[r²SCAN] Ca₃SO₆ (R3̄, rhombohedral) (remark: doubtful): hole effective mass (harmonic mean over directions) = 2.445 m_e
[r²SCAN] HfGe (Pnma): formation energy per atom = -0.69 eV/atom
[SevenNet-l3i5 (machine-learned potential)] Ga₄Al₂N₅P (Cm, monoclinic), at 2 GPa: average volume per atom = 12.4 A^3/atom
[HSE06] MoAu₂ (Immm, orthorhombic): N(E) within ~0.2 eV of EF = 0.878 states/eV per atom, Fermi velocity averaged over the Fermi surface = 3.316 10⁵ m/s
[r²SCAN] WSi8 (I4/mmm), on the lattice of WAl8: N(E) within ~0.2 eV of EF = 0.389 states/eV per atom
[r²SCAN] Cs₂CaCu₂S₄ (C2/m, monoclinic): θD from elastic constants = 235.1 K
[HSE06] Mg2AgF5 (Cmcm), +1% biaxial strain in the (001) plane: calculated E_gap = 4.33 eV
[PBEsol] YInTa₂O₈ (P2, monoclinic): formation energy per atom = -2.89 eV/atom